Calculated properties

## C<sub>9</sub>H<sub>3</sub>F<sub>2</sub>NO<sub>2</sub>S in C2/c, No. 15
r²SCAN+D4 results
electron effective mass: 5.94 m0

## C<sub>32</sub>H<sub>34</sub>N<sub>2</sub>O<sub>2</sub>S<sub>2</sub> in P-1, No. 2, P = 4.5 GPa
DFT-LDA results
remark: doubtful
electron effective mass: 1.19 m0

## N in P-1, No. 2, under uniaxial strain of +1.5% in the [010] direction
HSE06+D3(BJ) results
electron effective mass: 1.21 m0

## XeC2O4F2 in C2/m, -4.5% biaxial strain in the (100) plane
HSE12 results
electron effective mass: 2.43 m0

## Ca4Bi4O8IBr3 in Cm, -0.5% biaxial strain in the (010) plane
DFT (r2SCAN) results
remark: doubtful: the k-points may have missed a band edge, or a crossing of bands
electron effective mass: 0.65 m0

## C<sub>18</sub>H<sub>12</sub>N<sub>4</sub> in P-1, No. 2, P = 1.5 GPa
r²SCAN+rVV10 results
electron effective mass: 0.82 m0

## C<sub>8</sub>H<sub>4</sub>P<sub>2</sub> in P2<sub>1</sub>/c, No. 14
r²SCAN+D3(BJ) results
remark: doubtful: it relaxed to a cell whose proportions differ from the given one's by over 8%
electron effective mass: 1.33 m0

## Cd<sub>4</sub>SnSiO<sub>8</sub> in P2/m, No. 10
LAK results
electron effective mass: 0.21 m0

## K<sub>4</sub>CdAs<sub>2</sub> in R-3m, No. 166
BLYP+D3(BJ) results
electron effective mass: 0.25 m0

## BaAu<sub>2</sub>GeS<sub>2</sub>Se<sub>2</sub> in P2<sub>1</sub>2<sub>1</sub>2, No. 18, keeping the SrAu<sub>2</sub>GeS<sub>2</sub>Se<sub>2</sub> lattice
mBEEF results
electron effective mass: 0.33 m0

## MgPb4SSe4 in I4/m, +1% biaxial strain in the (001) plane
hybrid DFT (HSE06) results
electron effective mass: 0.21 m0

## Sn<sub>4</sub>SiS<sub>4</sub>Se<sub>6</sub> in P3m1, No. 156
DFT (r2SCAN) results
electron effective mass: 0.55 m0

## LuAgS2 in I41md
DFT (r2SCAN) results
electron effective mass: 0.28 m0

## In<sub>2</sub>Al<sub>4</sub>As<sub>3</sub>P<sub>3</sub> in P3m1, No. 156
DFT (PBEsol) results
electron effective mass: 0.34 m0

## KMgCuSe2 in P2/c, on the lattice of KMgCuS2
HLE16 results
electron effective mass: 0.96 m0

## WSSe in P-6m2, +1% biaxial strain in the (0001) plane, other dimensions held
DFT-LDA results
electron effective mass: 0.41 m0